DFT results

Calculations on substitutional As on the O site in wurtzite ZnO (total magnetization (μB): 2 for q = +1, 1 for q = 0) with HSE06 + one-dimensional multiphonon theory (remark: from an extrapolated curve; other routes probably dominate; such values missed their lab check badly, and real capture can be far faster) yield an electron capture cross section by direct multiphonon emission at 300 K for the defect in charge state +1 of 1.2e-16 cm², an electron capture cross section by direct multiphonon emission at 150 K for the defect in charge state +1 of 8.8e-17 cm², an electron capture cross section by direct multiphonon emission at 450 K for the defect in charge state +1 of 1.6e-16 cm², a direct multiphonon rate coefficient for electron capture at T = 300 K into the defect with initial charge q = +1 of 2.7e-09 cm³/s and an Ea of the electron capture cross section around 300 K, defect initially in charge state +1 of 0.02 eV.
Calculations on the reaction HCOOH* → CHOH* + O* on Ir(211) precovered with 1.8 CH2CHCH2 per nm² (1.09 nm² cell) with RPBE//rev-vdW-DF2 yield a reaction barrier measured from the adsorbed reactant of 0.81 eV, an activation energy of the reverse reaction from the separately adsorbed products of 1.34 eV and a ΔEa,app (covered − clean), with gas-phase reference states of 0.20 eV.
With r2SCAN-D4//ωB97X-D3(BJ) (ωB97X-V for some structures), we obtain for the gas-phase reaction Mo(MeCp)(CO)2(NO) + Si(NH2)4 → Mo(NHSi(NH2)3)(CO)2(NO) + MeCpH (second reactant: a molecular model of an amino group; surface modeled: silicon nitride; MeCpH: 1-methylcyclopentadiene) (remark: not checked against measurements; the saddle lies below the separated products; another of the model's groups binds in the highest saddle, which may lie too low) an activation enthalpy at 298 K relative to the separated reactants on the singlet surface of 72.8 kJ/mol.
With r2SCAN, we obtain for a Ge dangling bond (backed by two Si and one Ge) with added F near the interface of SiO2 on relaxed Si0.75Ge0.25(001) (0.9 Å into the Si0.75Ge0.25 from interface 1) (remark: one site in one model; the site was built around H, so may be tight; a lower structure may be missing; the passivant doesn't stay bonded at the defect; the defect moves or rebonds away from this site; not checked against measurements) a binding energy of F relative to a free F atom (positive if bound), charge state -1 before and after binding of 3.91 eV.
With PBEsol on HSE06 geometries, we obtain for substitutional Ti on the Ga site complexed with an O self-interstitial in β-Ga2O3 (space group C2/m) (charge 0, spin 1/2, on the Ga site with 6 O at a mean 2.00 Å, about C1 symmetry, nucleus: O with 3 Ga at 1.84 to 1.93 Å, 2.24 Å from the atom with the most spin) (remark: this charge is never the stable one) an isotropic ¹⁷O HFCC of -27.2 MHz, a ¹⁷O anisotropic hfi parameter (A∥ − a)/2 of -20.2 MHz, a quadrupolar coupling constant χ of oxygen-17 of 4.50 MHz and a N↑ − N↓ in the atom's Voronoi cell of 0.120 electrons.
With rev-vdW-DF2, we obtain for the formation of ring-opened SiHN(C(CH3)(NCH3))(CH3)* from cyclo[C(CH3)N(CH3)SiHN(CH3)]* on Co(0001) (remark: not checked against measurements) a reaction energy at infinite separation of the adsorbed species of -0.01 eV.
With r2SCAN on HSE06 geometries, we obtain for substitutional Hf on the La site complexed with an O vacancy defect in A-type La2O3 (net charge 0, electron spin 1/2, host O site with 4 bonds to La averaging 2.39 Å, symmetry close to Cs) (remark: this charge is never the stable one) a total spin population on the Hf atoms of 0.04 electrons, a total spin population on the La atoms of 0.60 electrons and a total spin population on the O atoms of 0.36 electrons.
Calculations on the elementary step MoO2(CH3)I* + H* → MoO2I* + CH4* on Mo(111) with harmonic transition-state theory on rev-vdW-DF2 (remark: this method missed its lab check on barriers) yield a log10 of the forward rate constant in s⁻¹ at 200 °C, per site at unit coverages of 3.3, a log10 of the forward rate constant in s⁻¹ at 300 °C, per site at unit coverages of 5.1 and a log10 of the forward rate constant in s⁻¹ at 400 °C, per site at unit coverages of 6.4.
With r2SCAN+rVV10, we obtain for monoclinic Hf0.5Zr0.5O2 (P21/c) with Sr on 3.12% of its metal sites, 1.56% of its O sites vacant as charge compensation and an extra 3.12% vacant without it (σ = 0, single SQS configuration, Zr16Hf15SrO61) (remark: not checked against measurements) a VRH bulk modulus of 161 GPa and a shear modulus G (VRH) of 90 GPa.
Calculations on B on Mg's site next to B on Mg's site in MgO (space group Fm-3m) (charge -1, spin 1/2, about C2v symmetry, nucleus: Mg with 6 O at 2.05 to 2.20 Å, 2.7 Å from the atom with the most spin, mean of 4 alike) with HSE06 (remark: the isotropic part lacks core polarization) yield a principal value of A(²⁵Mg) with the lowest magnitude of 0.69 MHz, a ²⁵Mg A-tensor eigenvalue ranked second by absolute value of 0.96 MHz and a ²⁵Mg principal hyperfine coupling constant of largest magnitude of 1.13 MHz.
With HSE06 ΔSCF, we obtain for an O atom (bonded to 3 Al at 1.80 to 1.90 Å; 1.4 Å from the defect's centre; 4.7 Å into the amorphous Al2O3 from the interface) at an O vacancy (charge +2; 4.3 Å into the amorphous Al2O3 from the interface) in a stack of Al2O3 on Si(001) (remark: atoms' shifts narrowly missed their lab check; one small model of the interface; includes a wider rearrangement of the stack; an unsure alignment) an EB(O 1s, with defect) − EB(O 1s, same atom without defect) of 0.97 eV.
With HSE06, we obtain for substitutional B on the Si site complexed with a C-on-Si antisite defect in 3C-SiC (space group F-43m) (lowest-energy configuration for each charge state) (remark: not checked against measurements) a relaxation volume in charge state +1 with the Fermi level at the valence band maximum of -12.8 Å3, a relaxation volume in charge state +1 with the Fermi level at the conduction band minimum of -13.3 Å3, a minimum dE_f/dε over defect orientations for biaxial tensile strain in the (001) plane, q = +1, EF at the VBM of 229 meV/%, a biaxial strain coefficient of the defect formation energy ((001) plane, tensile positive), highest value over all orientations, charge state +1, Fermi energy at the valence-band edge of 282 meV/%, a strain derivative of the defect formation energy for uniaxial stress along [110] (tensile strain positive), charge state +1, EF at the VBM, minimum over defect orientations of 66 meV/% and an upper limit over orientations of the formation energy vs. tensile strain slope, uniaxial stress along [110], charge +1, Fermi energy at the valence band edge of 177 meV/%.